First-principles data

## Pd$_3$Al (space group No. 127), neutral Pd monovacancy ($\mathrm{V_{Pd}}$) (13-fold site), Pd-rich limit, 32-atom supercell
optB88-vdW results
remark: doubtful: it includes the strain energy of another functional's geometry
defect formation enthalpy ΔH$_f$: 1.3 eV

## Ag5PS4Cl2 (space group Cm), neutral Ag interstitial, 36-atom cell, from the pure elements
DFT (r2SCAN) results
defect formation enthalpy ΔH$_f$: 1.8 eV

## PdCo$_7$Si$_2$Ge$_2$ (space group No. 6), neutral B interstitial ($\mathrm{B_{i}}$), 24-atom cell, μ$_i$ = μ$_i$(pure element)
r²SCAN+rVV10 results
defect formation enthalpy ΔH$_f$: 1.3 eV

## TiNbN$_2$ (space group No. 10), neutral Ti monovacancy ($\mathrm{V_{Ti}}$) (site 1 of 2), 24-atom cell, μ$_i$ = μ$_i$(pure element)
DFT (r2SCAN) results
defect formation enthalpy ΔH$_f$: 2.2 eV

## HfZr$_4$TiN$_6$ (space group No. 156), neutral Zr monovacancy ($\mathrm{V_{Zr}}$) (site 2 of 4), 36-atom cell, μ$_i$ = μ$_i$(pure element)
PET-MAD-S 1.6 (machine-learned potential) results
defect formation enthalpy ΔH$_f$: 2.7 eV

## RbZn$_4$As$_3$ (space group No. 123), neutral As monovacancy ($\mathrm{V_{As}}$) (8-fold site), 32-atom cell, μ$_i$ = μ$_i$(pure element)
WC results
remark: doubtful: it includes the strain energy of another functional's geometry
defect formation enthalpy ΔH$_f$: 2.0 eV

## In$_6$GaP$_6$Sb (space group No. 8), neutral Ga on the In site ($\mathrm{Ga_{In}}$) (site 2 of 6), 42-atom cell, μ$_i$ = μ$_i$(pure element)
DFT-PBEsol results
remark: doubtful: it relaxed to a cell whose proportions differ from the given one's by over 8%
defect formation enthalpy ΔH$_f$: -0.2 eV

## PbHfO3 (space group Ima2), neutral Pb vacancy, 30-atom cell, from the pure elements
r²SCAN+rVV10 results
defect formation enthalpy ΔH$_f$: 4.4 eV

## Hf$_3$Ti$_2$Se$_{10}$ (space group No. 164), neutral Hf monovacancy ($\mathrm{V_{Hf}}$) (site 1 of 2), 45-atom cell, μ$_i$ = μ$_i$(pure element)
optB88-vdW results
remark: doubtful: it includes the strain energy of another functional's geometry
defect formation enthalpy ΔH$_f$: 7.0 eV

## La$_2$Pt$_3$AgGe$_4$ (space group No. 115), neutral Ge monovacancy ($\mathrm{V_{Ge}}$) (site 2 of 3), 30-atom cell, μ$_i$ = μ$_i$(pure element)
hybrid DFT (HSE06) results
remark: doubtful: it includes the strain energy of another functional's geometry
defect formation enthalpy ΔH$_f$: 1.7 eV

## PbSi$_2$C$_3$ (space group No. 156), neutral C monovacancy ($\mathrm{V_{C}}$) (site 3 of 6), 36-atom cell, μ$_i$ = μ$_i$(pure element)
PBEsol+D3(BJ) results
remark: doubtful: it includes the strain energy of another functional's geometry
defect formation enthalpy ΔH$_f$: -1.2 eV

## Sn$_2$Ge$_3$Si$_3$ (space group No. 38), neutral Sn monovacancy ($\mathrm{V_{Sn}}$), 32-atom cell, μ$_i$ = μ$_i$(pure element)
MACE-MPA-0 (machine-learned potential) results
defect formation enthalpy ΔH$_f$: 1.5 eV

## Sc$_5$Se$_8$ (space group No. 12), neutral Sc interstitial ($\mathrm{Sc_{i}}$), Se-rich limit, 26-atom supercell
DFT (r2SCAN) results
defect formation enthalpy ΔH$_f$: -0.3 eV

## Hf$_3$Pt$_2$S$_3$Se$_7$ (space group No. 156), neutral Pt monovacancy ($\mathrm{V_{Pt}}$) (next to 6 S), 45-atom cell, μ$_i$ = μ$_i$(pure element)
HSE06+D3(BJ) results
remark: doubtful: it includes the strain energy of another functional's geometry
defect formation enthalpy ΔH$_f$: 6.0 eV

## Y$_6$ScGaN$_8$ (space group No. 166), neutral Y monovacancy ($\mathrm{V_{Y}}$) (site 2 of 3), 48-atom cell, μ$_i$ = μ$_i$(pure element)
DFT (r2SCAN) results
defect formation enthalpy ΔH$_f$: 9.5 eV

## CsRbY$_2$Se$_4$ (space group No. 187), neutral Rb on the Cs site ($\mathrm{Rb_{Cs}}$), 32-atom cell, μ$_i$ = μ$_i$(pure element)
MACE-MPA-0 (machine-learned potential) results
defect formation enthalpy ΔH$_f$: 0.0 eV

## Mg$_2$RhIn$_3$ (space group No. 51), neutral H interstitial ($\mathrm{H_{i}}$), 24-atom cell, μ$_i$ = μ$_i$(pure element)
DFT (LDA) results
remark: doubtful: it includes the strain energy of another functional's geometry
defect formation enthalpy ΔH$_f$: 0.8 eV

## Mg$_6$NiO$_8$ (space group No. 225), neutral Mg interstitial ($\mathrm{Mg_{i}}$), 30-atom cell, μ$_i$ = μ$_i$(pure element)
DFT-PBEsol results
defect formation enthalpy ΔH$_f$: -3.8 eV

## Sr3Mg2 (space group P4/mmm), neutral Sr vacancy (site 3 of 4), 40-atom cell, Mg-rich
DFT-PBEsol results
defect formation enthalpy ΔH$_f$: 1.4 eV

## CdI$_2$, neutral Cd monovacancy ($\mathrm{V_{Cd}}$) in a sheet, I-rich limit, 36-atom supercell
MACE-MPA-0+D3(BJ) (machine-learned potential) results
defect formation enthalpy ΔH$_f$: -0.7 eV

## TaW$_4$Ir$_5$ (space group No. 123), neutral Ta monovacancy ($\mathrm{V_{Ta}}$), 40-atom cell, μ$_i$ = μ$_i$(pure element)
PET-OMAD-S (machine-learned potential) results
defect formation enthalpy ΔH$_f$: 2.8 eV

## RbBe$_2$F$_5$ (space group No. 5), neutral Be monovacancy ($\mathrm{V_{Be}}$), 32-atom cell, μ$_i$ = μ$_i$(pure element)
SevenNet-0+D3(BJ) (machine-learned potential) results
defect formation enthalpy ΔH$_f$: 10.1 eV

## Ba$_2$MgCu$_2$ (space group No. 127), neutral Ba monovacancy ($\mathrm{V_{Ba}}$), 40-atom cell, μ$_i$ = μ$_i$(pure element)
hybrid DFT (HSE06) results
remark: doubtful: it includes the strain energy of another functional's geometry
defect formation enthalpy ΔH$_f$: 1.7 eV

## HfNb$_2$Ti$_3$C$_6$ (space group No. 12), neutral Ti on the Nb site ($\mathrm{Ti_{Nb}}$), 36-atom cell, μ$_i$ = μ$_i$(pure element)
DFT (LDA) results
remark: doubtful: it includes the strain energy of another functional's geometry
defect formation enthalpy ΔH$_f$: -0.3 eV

## Mg$_2$LaSi$_2$ (space group No. 139), neutral La on the Mg site ($\mathrm{La_{Mg}}$), 25-atom cell, μ$_i$ = μ$_i$(pure element)
PET-OMAD-S (machine-learned potential) results
defect formation enthalpy ΔH$_f$: 0.5 eV

## Sc$_3$Si$_5$ (space group No. 157), neutral Si monovacancy ($\mathrm{V_{Si}}$) (3-fold site), Sc-rich limit, 24-atom supercell
rMS-RPBEl results
remark: doubtful: it includes the strain energy of another functional's geometry
defect formation enthalpy ΔH$_f$: -0.2 eV

## Zr$_6$Al$_2$P (space group No. 157), neutral Al on the P site ($\mathrm{Al_{P}}$), 54-atom cell, μ$_i$ = μ$_i$(pure element)
DFT-PBEsol results
defect formation enthalpy ΔH$_f$: 3.5 eV

## TaAu$_2$Cu (space group No. 123), neutral Au on the Ta site ($\mathrm{Au_{Ta}}$), 32-atom cell, μ$_i$ = μ$_i$(pure element)
BEEF-vdW results
remark: doubtful: it includes the strain energy of another functional's geometry
defect formation enthalpy ΔH$_f$: 0.7 eV

## YSc4InN6 (space group P3m1), neutral In-on-Sc antisite (site 1 of 4), 36-atom cell, from the pure elements
hybrid DFT (HSE06) results
remark: doubtful: it includes the strain energy of another functional's geometry
defect formation enthalpy ΔH$_f$: 4.8 eV

## Sn$_3$GeSSe$_7$ (space group No. 156), neutral Se monovacancy ($\mathrm{V_{Se}}$) (site 3 of 7), 48-atom cell, μ$_i$ = μ$_i$(pure element)
DFT (LDA) results
remark: doubtful
defect formation enthalpy ΔH$_f$: 0.6 eV

## Ca$_2$Rh$_3$Zn (space group No. 166), neutral Zn monovacancy ($\mathrm{V_{Zn}}$), 24-atom cell, μ$_i$ = μ$_i$(pure element)
PET-OMAD-S (machine-learned potential) results
defect formation enthalpy ΔH$_f$: 2.4 eV

## TaNb$_4$C$_5$ (space group No. 166), neutral C monovacancy ($\mathrm{V_{C}}$) (site 1 of 3), 40-atom cell, μ$_i$ = μ$_i$(pure element)
DFT (r2SCAN) results
defect formation enthalpy ΔH$_f$: 0.5 eV